We ran ωB97X-D3(BJ) on the gas-phase addition TS for MoOCl4 + HI → Mo(OH)Cl4I (singlet pathway) and found that its bond-breaking H···I distance is 1.86 Å, its Mayer bond index of the breaking H···I bond is 0.56, its Mo···I separation in the nascent bond is 2.95 Å, its Mayer bond order between the bond-forming Mo and I atoms is 0.73, its H···O separation in the nascent bond is 1.25 Å and its Mayer bond order between the bond-forming H and O atoms is 0.37.